Simulation summary

otherwise H-covered Si(001)-2×1, band of the Si-H stretch of SiH bonded to three Si (one mode per cell) beside the reacting site before the step H2O(g) → OH* + H* (at the two atoms of one dimer (bare Si and bare Ge)), 2.4 nm² cell by rev-vdW-DF2 (remark: not checked against measurements) => infrared intensity (per cell, field normal to the surface) 18 km/mol
α-quartz SiO2(0001) surface with 9.7 geminal silanols/nm², band of the O-H stretch of hydrogen-bonded OH bonded to Si (the higher in wavenumber of 2 such; one mode per cell) at the reacting site after the step O-H* + SiMe3(NMe2) → O-SiMe3* + HNMe2, 1.4 nm² per periodic cell by GGA-PBEsol (remark: not checked against measurements; the product may have lower forms) => infrared intensity (per cell, field normal to the surface) 0.0 km/mol
β-Si3N4(0001) with 6.0 NH2/nm² and 6.0 NH/nm², band of the scissor of NH2 bonded to Hf (mixed with the scissor of NH2 bonded to Si; one mode per cell) at the reacting site before the step N-Hf(NH2)(NMe2)2* + NH3 → N-Hf(NH2)2(NMe2)* + HNMe2 (earlier: Hf(NMe2)4 binds at N-H and loses NMe2 as HNMe2, then NH3 replaces the grafted group's NMe2 with NH2, releasing HNMe2), 1.5 nm² per periodic cell by r2SCAN+rVV10 (remark: not checked against measurements) => infrared intensity (per cell, field normal to the surface) 6.2 km/mol
pristine Ru(0001), band of the Ru-O stretch of O bonded to C and Ru (one mode per cell) at the reacting site after the step CoCp(CO)2 → Co(C5H5)(CO)* + CO*, 1.0 nm² per periodic cell by rev-vdW-DF2 (remark: not checked against measurements; the product may have lower forms) => infrared intensity (per cell, field normal to the surface) 0.0 km/mol
amorphous InGaZnO4 surface carrying 6.9 × 10¹⁴ OH/cm², band of the antisymmetric W-F stretch of F bonded to W (the higher in wavenumber of 2 such; 2 modes per cell) at the reacting site after the step O-WF5* + H2O → O-WF4(OH)* + HF (earlier: WF6 binds at O-H and loses F as HF), 1.2 nm² per periodic cell by GGA-PBEsol (remark: not checked against measurements; one small patch, and a learned potential made the glass; the product may have lower forms; less sure, as it couples to atoms that were held; rough, from few k-points) => infrared intensity (per cell, summed over both in-plane directions) 280 km/mol
pristine Ir(111), band of the symmetric N-H stretch of NH2 bonded to two Ir (2 modes per cell) at the reacting site after the step N2H4 → NH2* + NH2* (N2H4 dissociates at its N-N bond), 1.0 nm² per periodic cell by r2SCAN+rVV10 (remark: not checked against measurements; the product may have lower forms) => infrared intensity (per cell, field normal to the surface) 1.1 km/mol